Computed values

crystal & case & functional & result \\
\hline
gas-phase ligand exchange Co(Me-amd)2 + SiH2Cl2 → Co(Me-amd)Cl + SiH2ClN(C(CH3)(NCH3))(CH3) & Me-amd: N,N'-dimethylacetamidinate & ωB97X-D3(BJ) & Co-Cl distance (new bond in the first product) 2.15 Å; Co-Cl Mayer bond order (new bond in the first product) 1.01; Hirshfeld charge on the Co in the first product 0.39 e; Si-N distance (new bond in the second product) 1.79 Å; Si-N Mayer bond order (new bond in the second product) 1.37; Hirshfeld charge on the Si in the second product 0.33 e \\
gas-phase ligand exchange Co(acac)2 + BCl₃ → Co(acac)Cl + BCl₂OC(CH₃)(CHC(CH₃)(O)) & acac: acetylacetonate & ωB97X-D3(BJ) & Co-Cl distance (new bond in the first product) 2.14 Å; Co-Cl Mayer bond order (new bond in the first product) 1.01; Hirshfeld charge on the Co in the first product 0.42 e; B-O distance (new bond in the second product) 1.50 Å; B-O Mayer bond order (new bond in the second product) 1.82; Hirshfeld charge on the B in the second product 0.14 e \\